Formula & Space group & Case & Method & Remark & Result & expt. \\
\hline
BiP3S2Te4 & R3m & - & r2SCAN+D3(BJ)-ATM & - & volume 25 Å³ per atom & - \\
TiGeSi & Fdd2 & - & GAM & - & density of states within about 0.2 eV of the Fermi level 0.358 states/eV per atom & - \\
Ga$_{4}$Au$_{2}$YCa & Amm2 & - & r²SCAN & - & resistivity at 300 K 23 μΩ cm & - \\
alpha-tin(II) sulfide & - & 3 GPa & vdW-DF3-opt1 & - & theoretical smallest direct gap 0.573 eV & SnS (orthorhombic, Pnma) at ambient pressure: smallest direct gap = 1.3 eV \\
RbCsGeBr$_{4}$ & I4mm & under biaxial strain of -1% in the (110) plane & rMGGAC & - & theoretical smallest direct gap 1.630 eV & - \\
CaGeSe$_{2}$ & R-3m & - & DD-r2SCANH & - & theoretical band gap 2.1 eV & - \\
Zr4WCr & P4/mmm & on the lattice of Ta4WCr & GGA-PBEsol & doubtful & net moment 0.1 μB per atom & - \\
LiSnP & P63mc & - & GGA-PBEsol & - & volume 20 Å³ per atom & - \\